Simulation summary

Crystal	System	Functional	Remark	Result
amorphous In-Ga-Zn oxide (In:Ga:Zn = 2:1:2)	In atom (neighbours O at 2.05, 2.08, 2.09 and 2.09 Å; nearest metal Zn at 3.15 Å; 4.49 Å from the defect) at an O vacancy with one H 3.6 Å away (charge 0; as H on metal; the missing O was bonded to 1 In, 1 Ga and 1 Zn; the metals nearest to the vacant site are In at 1.9 Å, In at 2.0 Å, In at 2.1 Å, In at 3.3 Å and In at 3.8 Å)	LAK on r2SCAN geometries	a learned potential made the glass; this form is never the stable one in HSE06	net s spin on the atom (in its PAW sphere) 0.003 electrons; net p spin on the atom (in its PAW sphere) 0.002 electrons; net d spin on the atom (in its PAW sphere) 0.001 electrons
In-Ga-Zn oxide (amorphous, 1:3:6 metal atomic ratio)	O atom (neighbours Ga at 1.90 Å (which has 3 O), Zn at 1.97 Å (4 O), Zn at 2.09 Å (5 O), Zn at 2.20 Å (4 O); 2.43 Å from the defect) at an O vacancy with one H 2.3 Å away (charge 0; as H on metal; the missing O was bonded to 1 Ga and 2 Zn; the metals nearest to the vacant site are Ga at 1.7 Å, Zn at 1.8 Å, Zn at 2.2 Å, Zn at 2.6 Å and Ga at 3.2 Å)	r2SCAN meta-GGA	a learned potential made the glass; this form is never the stable one in HSE06	net s spin on the atom (in its PAW sphere) 0.001 electrons; net p spin on the atom (in its PAW sphere) 0.035 electrons
a-Ga-Zn-O (cation ratio Ga:Zn = 1:2)	O atom (neighbours Ga at 1.82 Å (which has 3 O), Zn at 1.97 Å (5 O), Zn at 2.04 Å (4 O); 2.98 Å from the defect) at an O vacancy holding one H (charge 0; as H on metal; the missing O was bonded to 1 Ga and 2 Zn; nearest metals Zn at 1.2 Å, Ga at 1.7 Å, Zn at 2.5 Å, Zn at 3.3 Å and Ga at 3.4 Å)	LAK on r2SCAN geometries	a learned potential made the glass; it may ionize in a larger cell; this form is never the stable one in HSE06	net s spin on the atom (in its PAW sphere) 0.006 electrons; net p spin on the atom (in its PAW sphere) 0.062 electrons
amorphous InGaZnO4	In atom (neighbours O at 2.07, 2.08, 2.08, 2.16 and 2.17 Å; nearest metal Ga at 3.05 Å; 2.6 Å from the defect) at an O vacancy holding one H (charge 0; as H on metal; the missing O was bonded to 3 In and 1 Zn; nearest metals Zn at 1.8 Å, In at 2.2 Å, In at 2.4 Å, In at 2.6 Å and Zn at 3.0 Å)	r2SCAN meta-GGA	a learned potential made the glass; it may ionize in a larger cell; this form is never the stable one in HSE06	net s spin on the atom (in its PAW sphere) 0.006 electrons; net p spin on the atom (in its PAW sphere) 0.002 electrons; net d spin on the atom (in its PAW sphere) 0.001 electrons
In-Ga-Zn oxide (amorphous, 5:1:3 metal atomic ratio)	O atom (neighbours Zn at 1.98 Å (which has 4 O), In at 2.18 Å (5 O), In at 2.23 Å (6 O), In at 2.29 Å (5 O); 2.73 Å from the defect) at an O vacancy with one H 2.4 Å away (charge 0; as H on metal; the missing O was bonded to 2 In, 1 Ga and 1 Zn; the metals nearest to the vacant site are In at 2.0 Å, In at 2.0 Å, In at 2.6 Å, In at 3.3 Å and Ga at 3.5 Å)	r2SCAN meta-GGA	a learned potential made the glass; the structure isn't a minimum in HSE06; it may ionize in a larger cell; this form is never the stable one in HSE06	net s spin on the atom (in its PAW sphere) 0.011 electrons; net p spin on the atom (in its PAW sphere) 0.050 electrons
In-Ga-Zn oxide (amorphous, 10:1:1 metal atomic ratio)	In atom (neighbours O at 2.16, 2.16, 2.18, 2.19, 2.27 and 2.42 Å; nearest metal In at 3.22 Å; 6.21 Å from the defect) at an O vacancy holding one H (charge 0; as H on metal; the missing O was bonded to 2 In and 1 Ga; nearest metals Ga at 2.1 Å, In at 2.4 Å, In at 2.8 Å, In at 3.2 Å and In at 3.5 Å)	r2SCAN meta-GGA	a learned potential made the glass; it may ionize in a larger cell; this form is never the stable one in HSE06	net s spin on the atom (in its PAW sphere) 0.004 electrons; net p spin on the atom (in its PAW sphere) 0.002 electrons; net d spin on the atom (in its PAW sphere) 0.001 electrons
amorphous In-Ga-Zn oxide (In:Ga:Zn = 1:1:2)	In atom (neighbours O at 2.06, 2.13, 2.15 and 2.23 Å; H at 1.93 Å; nearest metal Zn at 3.03 Å; 1.93 Å from the defect) at an O vacancy holding one H (charge 0; as H on metal; the missing O was bonded to 2 In and 2 Zn; nearest metals In at 2.0 Å, Zn at 2.1 Å, In at 2.2 Å, Zn at 2.2 Å and Zn at 3.5 Å)	r2SCAN meta-GGA	a learned potential made the glass; this form is never the stable one in HSE06	net s spin on the atom (in its PAW sphere) 0.008 electrons; net p spin on the atom (in its PAW sphere) 0.009 electrons; net d spin on the atom (in its PAW sphere) 0.004 electrons
amorphous In-Ga oxide (In:Ga = 1:1)	O atom (neighbours Ga at 2.07 Å (which has 5 O), In at 2.17 Å (6 O), In at 2.20 Å (6 O), In at 2.34 Å (4 O); 4.18 Å from the defect) at an O vacancy holding one H (charge 0; as H on metal; the missing O was bonded to 1 In and 2 Ga; nearest metals In at 2.1 Å, Ga at 2.1 Å, Ga at 2.2 Å, Ga at 3.1 Å and In at 3.4 Å)	HSE06 on r2SCAN geometries	a learned potential made the glass; this form is never the stable one in HSE06	net s spin on the atom (in its PAW sphere) 0.010 electrons; net p spin on the atom (in its PAW sphere) 0.055 electrons